Simulation summary

MgNb2S4 [Pnnm], (100) surface, 5.7 Å film
functional: HSE
E_vac − E_CBM: 3.64 eV

NbPtSi(010) surface [#62], 7.6 Å thick film
functional: PBEsol+DMFT
maximum long-time d-shell magnetic moment in the paramagnetic phase: 0.309 μB
largest unscreened (instantaneous) d-shell local moment: 1.778 μB
quasiparticle mass enhancement factor m*/mb: 1.150

ordered ZrSe₀.₅Te₁.₅ [#164], 2D sheet, 1L
functional: HISS
E_vac − E_VBM: 5.28 eV

TaFeAs [#189]
functional: HSE
remark: doubtful: the cell isn't fully relaxed
calculated band gap: 0.00 eV